{"formula": "supported Rh_4 cluster on bare GaN(10-10)", "case": "most favorable adsorption geometry found, cluster unreacted with the surface", "xc": "rev-vdW-DF2", "remark": "the same calculation in r2SCAN+rVV10 missed its lab check; a larger cell may hold a lower, longer shape", "energy released per atom when isolated adatoms aggregate into the cluster (positive if exothermic) [eV]": 0.99, "energy to remove one atom from the cluster as an isolated adatom [eV]": 1.19, "ΔE per atom relative to bulk metal [eV]": 1.69, "mean adsorption energy per atom relative to free atoms (positive = exothermic) [eV]": 4.42, "fragmentation energy, N → 2 + 2 atoms, both fragments adsorbed [eV]": 0.73}